DFT results

Si2N2O, recoiling Si atom, sinoite structure, axes c < b < a, bonded to 3 N and 1 O, 200-atom cell at 0 K, kicked about 3° off the line of one of its bonds, away from that neighbour, 68° from pointing at a bonded neighbour, 81° from the c axis, on a line that passes 1.6 Å from the N atom 0.7 Å ahead, one trajectory after a recoil of 42.8 eV | RPBE on r²SCAN geometries (remark: not checked against measurements) | E<sub>stored</sub> (relaxed defect configuration) 19.40 eV
a shorted capacitor of polar (Pca21) Hf0.5Zr0.5O2 (001) between Ti-ended TiN(111) electrodes, 8 cation planes thick, ordered alloy, rock-salt TiN strained to fit the film, abrupt single-domain model, polarization counted from cubic fluorite, with 1/2 O added and 1/2 H added for each outermost cation at its top interface, polarized toward the top interface | RPBE on r²SCAN+rVV10 geometries (remark: not checked against measurements; the reference film became distorted at an interface; includes any change in the interface's reconstruction) | interface hydroxylation energy vs. O<sub>2</sub> and H<sub>2</sub> at 0 K, without corrections -5.13 eV per OH added
ferroelectric Pca2_1 HfO<sub>2</sub>(111) film sandwiched between Ru(0001) electrodes under short-circuit conditions, 6 cation planes thick, hcp Ru strained to fit the film, abrupt single-domain model, polarization counted from cubic fluorite, with 1 O removed for each outermost cation at its top interface, polarized away from the top interface, at the interface that the polarization points away from | r²SCAN+rVV10 (remark: not checked against measurements) | interlayer spacing between the last cation layer of the film and the first electrode layer 2.36 Å | buckling of the interfacial electrode plane 0.19 Å | Bader charge summed over the near half of the electrode, per interface area -5.36 e/nm²
elementary reaction Mo(C<sub>6</sub>H<sub>6</sub>)<sub>2</sub>(ads) → Mo(cyclo[CCHCHCHCHCH])(C<sub>6</sub>H<sub>6</sub>)(ads) + H(ads) on Mo(321) bearing 1.2 pre-adsorbed C<sub>6</sub>H<sub>6</sub> per nm², surface cell area 1.67 nm² | optB88-vdW//rev-vdW-DF2 (remark: the same calculation in rev-vdW-DF2 missed its lab check on clean surfaces' barriers; an adsorbate's ring lies on the surface, and has nearly left its metal; DFT didn't follow the whole path) | reaction barrier measured from the adsorbed reactant 0.53 eV
second transition state in the aqueous oxidation of the Si-H bond of Si(SiH3)3-H (a cluster model of silicon) by HO2⁻, no further explicit waters, etchant at 1 mol/L, multistep oxidation; at this point: H-O forms, Si-H breaks and O-O breaks | B3LYP-D4/C-PCM | distance between the central Si and the leaving H 1.610 Å | absolute value of the imaginary frequency 733 cm^-1
precursor complex in the gas-phase ligand metathesis of W(CH<sub>3</sub>)F<sub>5</sub> with Al(CH<sub>3</sub>)<sub>3</sub> giving W(CH<sub>3</sub>)<sub>2</sub>F<sub>4</sub> and Al(CH<sub>3</sub>)<sub>2</sub>F, singlet state | PBE0-D3(BJ)//ωB97X-D3(BJ) (remark: not checked against measurements) | enthalpy relative to the separated reactants at 298 K -27.1 kJ/mol
InP (F-43m) with Hg on 6.25% of the In sites (1.2×10²¹ cm⁻³), periodic array of neutral dopants, at the undoped r2SCAN+rVV10 lattice, no spin-orbit coupling | TASK on r²SCAN geometries (remark: not checked against measurements) | no. of itinerant holes per dopant atom 1
Ir(111), with a quarter layer of O in fcc hollows (2×2), Al atom (bonded to C and 2 Cl, and to O of the surface) of intact adsorbed AlMeCl2, coverage 0.98 per nm² | PBEsol ΔSCF on r²SCAN+rVV10 geometries (remark: not checked against measurements; at best metastable, as a reacted form is lower) | core-level Al 2p3/2 binding-energy shift (relative to Al bonded to C and 2 Cl in gaseous AlMeCl2, after adding the adsorbate-free surface's work function) -2.37 eV
reaction Hf(CpH)(NH2)Cl2* → Hf(CpH)(NH2)Cl* + Cl* on Hf/N-terminated HfN(100) | RPBE//rev-vdW-DF2 (remark: this method puts whole depositions too far uphill) | reaction energy with each species adsorbed separately -0.19 eV
diamond (C), substitutional beryllium, charge -1, spin 1/2, about C3v symmetry, nucleus: Be with 4 C at 1.63 to 1.79 Å, part of the defect, 1.79 Å from the atom with the most spin | HSE06 | A<sub>iso</sub>(⁹Be) 2.07 MHz | axial component b of the beryllium-9 hyperfine tensor (A∥ = A<sub>iso</sub> + 2b) -3.82 MHz | ⁹Be quadrupole coupling constant 2.05 MHz | η<sub>Q</sub> 0.00 | net spin within the atom's Voronoi cell 0.112 electrons | l = 1 component of the spin population in the atom's PAW sphere 0.088 electrons
Si(111)–OH at 100% coverage of the Si atop sites, band of the O-H stretch of hydrogen-bonded OH bonded to Si (2 modes per cell) at the reacting site after the step O-H* + MoO2Cl2 → O-MoO2Cl* + HCl, cell area 1.2 nm² | r²SCAN+rVV10 (remark: an idealized termination; the product may have lower forms) | lowest harmonic frequency in the band 3582 cm^-1 | highest harmonic normal-mode frequency within the band 3598 cm^-1 | harmonic vibrational wavenumber for light polarised along the surface normal 3595 cm^-1 | ν̃_harm for in-plane polarised light 3587 cm^-1
AlF<sub>3</sub>, PKA on the Al sublattice, α-AlF<sub>3</sub>, 6 F neighbours, 176-atom supercell at 0 K, PKA direction [-0.73 1 -0.27 0.68], 43° from the closest bond direction, impact parameter 0.8 Å with the F atom 3.6 Å ahead, single trajectory at E<sub>PKA</sub> = 29.7 eV | PBEsol on r²SCAN geometries (remark: not checked against measurements) | trajectory's peak potential energy above that of the defect-free crystal 20.15 eV